Formula & Space group & Method & Result \\
\hline
C6H7ClN2O2 & P-1 & r²SCAN+rVV10 & N 2p electron count per atom (filled states) 3.6; centre of gravity of the occupied N 2p states with respect to the top of the valence band -5.79 eV; Cl 3p electron count per atom (filled states) 5.7; centre of gravity of the occupied Cl 3p states with respect to the top of the valence band -1.03 eV \\
KZnB3O6 & P-1 & r2SCAN & O 2p electron count per atom (filled states) 5.0; centre of gravity of the occupied O 2p states with respect to the top of the valence band -2.98 eV \\
BaCaK2Sb2 & Pmc2_1 & r²SCAN+rVV10 & K 3p electron count per atom (filled states) 6.0; centre of gravity of the occupied K 3p states with respect to the top of the valence band -14.57 eV; Ba 5p electron count per atom (filled states) 6.0; centre of gravity of the occupied Ba 5p states with respect to the top of the valence band -13.26 eV; Sb 5s electron count per atom (filled states) 1.8; centre of gravity of the occupied Sb 5s states with respect to the top of the valence band -7.62 eV \\
Ca2MnNiO6 & P312 & r²SCAN+U & Ni 3d electron count per atom (filled states) 8.0; centre of gravity of the occupied Ni 3d states with respect to the top of the valence band -3.72 eV; Mn 3d electron count per atom (filled states) 4.8; centre of gravity of the occupied Mn 3d states with respect to the top of the valence band -3.53 eV; O 2p electron count per atom (filled states) 5.0; centre of gravity of the occupied O 2p states with respect to the top of the valence band -2.25 eV \\
Ca3Ge2Si2 & Immm & r2SCAN & Ge 4s electron count per atom (filled states) 1.5; Ge 4s-band center vs. EF (occupied states) -8.99 eV; Ge 4p electron count per atom (filled states) 3.6; Ge 4p-band center vs. EF (occupied states) -3.03 eV; Si 3p electron count per atom (filled states) 3.3; Si 3p-band center vs. EF (occupied states) -3.80 eV \\
NbPt12Zn3 & P4/mmm & r2SCAN & Nb 4d electron count per atom (filled states) 4.1; Nb 4d-band center vs. EF (occupied states) -3.92 eV; Pt 5d electron count per atom (filled states) 9.0; Pt 5d-band center vs. EF (occupied states) -3.49 eV; Zn 3d electron count per atom (filled states) 10; Zn 3d-band center vs. EF (occupied states) -7.07 eV \\
As3La8NTe4 & R-3m & r²SCAN+rVV10 & La 5d electron count per atom (filled states) 2.0; La 5d-band center vs. EF (occupied states) -2.77 eV; La 4f electron count per atom (filled states) 0.2; La 4f-band center vs. EF (occupied states) -2.22 eV; As 4s electron count per atom (filled states) 1.4; As 4s-band center vs. EF (occupied states) -10.52 eV \\
AsHK & C2/m & r2SCAN & K 3p electron count per atom (filled states) 6.0; centre of gravity of the occupied K 3p states with respect to the top of the valence band -15.36 eV; As 4s electron count per atom (filled states) 1.7; centre of gravity of the occupied As 4s states with respect to the top of the valence band -11.04 eV; As 4p electron count per atom (filled states) 3.9; centre of gravity of the occupied As 4p states with respect to the top of the valence band -3.21 eV \\